Computed values

Crystal & Symmetry & Case & Functional & Result & experimental value \\
\hline
WC-type tungsten mononitride & - & - & PET-OMAD-S (machine-learned potential) & G$_{Hill}$ 119.1 GPa; polycrystalline Young's modulus (Hill) 321.8 GPa; elastic constant C$_{11}$ 557.2 GPa; elastic constant C$_{12}$ 213.4 GPa; elastic constant C$_{13}$ 286.0 GPa; elastic constant C$_{33}$ 573.3 GPa & WN (phase not stated): Young's modulus 390 GPa (single crystal) \\
Ni5Cu3In4 & P3m1 & - & SevenNet-0 (machine-learned potential) & heat of formation 0.0 eV/atom & - \\
Co3NiSi4 & R3 & on the lattice of Co3PdSi4 & DFT (PBEsol) & density of states N(E) averaged over approximately E$_{F}$ ± 0.2 eV 0.421 states/eV per atom & - \\
InGaSe$_{3}$ & R32 & on the lattice of InGaS3 & HSE06+D3(BJ)-ATM & calculated min. direct gap 1.276 eV & - \\